{"formula": "O vacancy defect near the polar-face SiO2/4H-SiC interface, model no. 3", "case": "2.3 Å into the amorphous SiO2 from interface 2, the C face, (000-1), of 4H-SiC against SiO2, at a site bonded to 2 Si", "xc": "r2SCAN", "remark": "one site in one model; shallow levels aren't counted", "stable charge state across the 4H-SiC band gap [e]": 0.00}